Be on Ga's site next to Te on As's site in CuAu-I ordered InGaAs2 (space group P-4m2) (In and Ga in alternate (001) planes (the real alloy is mostly random), charge 0, Cs symmetry) was studied in RPBE at r2SCAN's lattice, where its Be–As separation averaged over 3 neighbours of the defect's beryllium atom (64-site supercell, single-k-point sampling) equals 2.268 Å.